{"formula": "Nb2O5 in the amorphous state", "case": "reaction Nb-O + HF → Nb-F + H-O of one molecule with one Nb-O bond, at a typical Nb–O–Nb linkage of 163°, breaking bond 2 Å, target Nb bonded to 6 O, leaving O to 2 Nb", "xc": "r2SCAN on r2SCAN+rVV10 geometries", "remark": "barely checked against measurements; a learned potential made the glass; other bonds change too; probably about 0.2 eV too low, to judge by coupled cluster on molecules; the search is unsure in glasses with a metal; the attacked bond doesn't fully break", "transition-state energy relative to the gas-phase molecule and pristine glass [eV]": 0.40}
{"formula": "amorphous SiO_x network with stoichiometry x = 1.75 (represented by Si40O70)", "case": "reaction Si-O + HBr → Si-Br + H-O of one molecule with one Si-O bond, one representative reaction site, 1.63 Å bond, target Si linked to 3 O and 1 Si, leaving-group O linked to 2 Si at 147° to that bond", "xc": "PBE0-D3(BJ) on r2SCAN+rVV10 geometries", "remark": "barely checked against measurements; the glass is a bond-switching model; probably about 0.2 eV too low, to judge by coupled cluster on molecules; the attacked bond doesn't fully break; a higher saddle may lie on the way", "transition-state energy relative to the gas-phase molecule and pristine glass [eV]": 1.54, "ΔE‡ relative to the molecule's lowest minimum beside the bond [eV]": 0.76}
{"formula": "Si2N2O in the amorphous state", "case": "reaction Si-N + CH3OH → Si-OCH3 + H-N of one molecule with one Si-N bond, typical-bond average, N = 3", "xc": "rev-vdW-DF2 on r2SCAN+rVV10 geometries", "remark": "barely checked against measurements; a learned potential made the glass; probably about 0.2 eV too low, to judge by coupled cluster on molecules; at some sites the attacked bond doesn't fully break", "transition-state energy relative to the gas-phase molecule and pristine glass [eV]": 3.15}
{"formula": "GeSe2 in the amorphous state", "case": "reaction Ge-Se + NH3 → Ge-NH2 + H-Se of one molecule with one Ge-Se bond, at a typical Ge–Se–Ge linkage of 80°, breaking bond 2.38 Å, target Ge bonded to 4 Se, leaving Se to 2 Ge", "xc": "PBE0-D3(BJ) on r2SCAN+rVV10 geometries", "remark": "barely checked against measurements; a learned potential made the glass; probably about 0.2 eV too low, to judge by coupled cluster on molecules; a higher saddle may lie on the way", "transition-state energy relative to the gas-phase molecule and pristine glass [eV]": 0.96, "ΔE‡ relative to the molecule's lowest minimum beside the bond [eV]": 1.48}
{"formula": "B- and P-doped silica glass with B:P:Si = 3:2:14 (simulated as Si28B6P4O75)", "case": "reaction B-O + HBr → B-Br + H-O of one molecule with one B-O bond, for one 1.37 Å B–O bond chosen for a low-energy transition state, attacked B bonded to 3 O, leaving O bonded to 1 B and 1 Si with a bond angle of 118°", "xc": "r2SCAN on r2SCAN+rVV10 geometries", "remark": "barely checked against measurements; the glass is a bond-switching model; probably about 0.2 eV too low, to judge by coupled cluster on molecules; the attacked bond doesn't fully break", "transition-state energy relative to the gas-phase molecule and pristine glass [eV]": 0.96, "ΔE‡ relative to the molecule's lowest minimum beside the bond [eV]": 1.07}
{"formula": "InGaZnO4 in the amorphous state", "case": "reaction In-O + H2S → In-SH + H-O of one molecule with one In-O bond, attack at the In of one InO5 unit, on a typical 2.12 Å bond whose leaving O is shared by 4 In at 90°, 99° and 117° to it", "xc": "PBE0-D3(BJ) on r2SCAN+rVV10 geometries", "remark": "barely checked against measurements; a learned potential made the glass; other bonds change too; probably about 0.2 eV too low, to judge by coupled cluster on molecules; the search is unsure in glasses with a metal; the attacked bond doesn't fully break", "transition-state energy relative to the gas-phase molecule and pristine glass [eV]": 3.77}
{"formula": "GeSe in the amorphous state", "case": "reaction Ge-Ge + H2 → Ge-H + H-Ge of one molecule with one Ge-Ge bond, one 2.65 Å bond screened for low saddle-point energy, nearest neighbours 2 Se plus 2 Ge for the attacked Ge and 2 Se plus 2 Ge for the leaving Ge, whose remaining bonds lie 92°, 114° and 116° from this one", "xc": "r2SCAN+rVV10", "remark": "barely checked against measurements; a learned potential made the glass; probably about 0.2 eV too low, to judge by coupled cluster on molecules", "transition-state energy relative to the gas-phase molecule and pristine glass [eV]": 1.21, "ΔE‡ relative to the molecule's lowest minimum beside the bond [eV]": 0.99}
{"formula": "amorphous GeS2", "case": "reaction S-S + H2O → S-OH + H-S of one molecule with one S-S bond, at one 2.06 Å bond picked as typical, with the attacked S bonded to 1 S and 1 Ge, and the leaving S to 1 S and 1 Ge at an angle of 102° to the bond", "xc": "r2SCAN+rVV10", "remark": "barely checked against measurements; a learned potential made the glass; probably about 0.2 eV too low, to judge by coupled cluster on molecules; the highest of 2 saddles", "transition-state energy relative to the gas-phase molecule and pristine glass [eV]": 2.59, "ΔE‡ relative to the molecule's lowest minimum beside the bond [eV]": 2.94}
{"formula": "bare wurtzite ZnO(10-10)", "case": "ligand transfer O* + BF3 → O-BF2* + F*, which hands F to a top Zn atom (originally bonded to 3 O), 1.34 nm² cell", "xc": "r2SCAN+rVV10", "remark": "not checked against measurements; a higher saddle may lie on the way; the saddle covers only a later part of the step", "transition state energy with respect to the separated reactants [eV]": -1.40}
{"formula": "amorphous TiSi2O6", "case": "reaction Ti-O + NH3 → Ti-NH2 + H-O of one molecule with one Ti-O bond, mean over 3 typical bonds", "xc": "r2SCAN on r2SCAN+rVV10 geometries", "remark": "barely checked against measurements; a learned potential made the glass; probably about 0.2 eV too low, to judge by coupled cluster on molecules; the search is unsure in glasses with a metal; at some sites the attacked bond doesn't fully break; at some sites a higher saddle may lie on the way", "transition-state energy relative to the gas-phase molecule and pristine glass [eV]": 1.26}
{"formula": "Hf2Si2O5N2 in the amorphous state", "case": "reaction Si-O + HBr → Si-Br + H-O of one molecule with one Si-O bond, lowest value found among bonds of this type", "xc": "PBE0-D3(BJ) on r2SCAN+rVV10 geometries", "remark": "barely checked against measurements; a learned potential made the glass; probably about 0.2 eV too low, to judge by coupled cluster on molecules; the search is unsure in glasses with a metal; the molecule may have easier ways to react; the attacked bond doesn't fully break", "transition-state energy relative to the gas-phase molecule and pristine glass [eV]": 0.72}
{"formula": "porous OSG (SiCOH) network of composition Si27C18O45H54 with three Si atoms for every two methyl groups", "case": "reaction Si-CH3 + H2S → Si-SH + CH4 of one molecule with one Si-CH3 bond, for one 1.84 Å Si–C bond selected for low transition-state energy, attacked Si coordinated by 3 O and 1 C, leaving C by 3 H and 1 Si, at 111°, 111° and 111° to the breaking bond", "xc": "rev-vdW-DF2 on r2SCAN+rVV10 geometries", "remark": "barely checked against measurements; the glass is a bond-switching model; probably about 0.2 eV too low, to judge by coupled cluster on molecules", "transition-state energy relative to the gas-phase molecule and pristine glass [eV]": 2.05, "ΔE‡ relative to the molecule's lowest minimum beside the bond [eV]": 2.44}